Computed values

At the HSE06 level, monoclinic carbon (C) in C2/m, #12 shows a shortest C nearest-neighbor distance of 1.515 Å.